DFT results

Na3AcCl6 in P21/c by hybrid DFT (HSE06) => magnetic moment 0.00 μ_B/atom
HBO in R-3c by DFT (PBE) => average volume per atom 18.4 A^3/atom